Simulation summary

A vacancy on the Ca sublattice in breyite (CaSiO3) (2i, frac. coords. 0.41 0.77 0.35, growth conditions minimizing the defect's E_form) was studied in r2SCAN with HSE06 band edges, where its formation energy E_f of the defect with charge 0 for a Fermi level at the top of the valence band equals 4.70 eV, its formation energy E_f of the defect with charge -1 for a Fermi level at the top of the valence band equals 5.07 eV and its formation energy E_f of the defect with charge -2 for a Fermi level at the top of the valence band equals 7.46 eV. Within r2SCAN with HSE06 band edges, a Si-on-Ti antisite defect in TiSi2O6 [C2/c, #15] (growth conditions giving the lowest defect formation energy) is found to have a formation energy E_f of the defect with charge +2 for a Fermi level at the top of the valence band of 0.99 eV, a formation energy E_f of the defect with charge +1 for a Fermi level at the top of the valence band of 0.20 eV and a formation energy E_f of the defect with charge 0 for a Fermi level at the top of the valence band of 1.37 eV. A C dopant on a Sb site in indium gallium aluminum antimonide InGaAlSb3 [Imm2, #44] (2b site (0, 0.5, 0.59), under growth conditions most favorable to the defect) was studied in r2SCAN+rVV10 with HSE06 band edges, where its formation energy E_f of the defect with charge 0 for a Fermi level at the top of the valence band equals 2.74 eV and its formation energy E_f of the defect with charge -1 for a Fermi level at the top of the valence band equals 2.76 eV. A C dopant on an As site in luzonite Ga0.75Al0.25As [P-43m, #215] (growth conditions giving the lowest defect formation energy) was studied in r2SCAN with HSE06 band edges, where its formation energy E_f of the defect with charge 0 for a Fermi level at the top of the valence band equals 2.13 eV and its formation energy E_f of the defect with charge -1 for a Fermi level at the top of the valence band equals 2.17 eV.